1. tetragonal CdAu2GeTe4 [I-4, no. 82]: r²SCAN cell volume per atom 31.6 Å³/atom
2. hexagonal NdCsS2 [P63/mmc, no. 194], +1.5% (0001) biaxial strain: GGA-PBEsol cell volume per atom 30.2 Å³/atom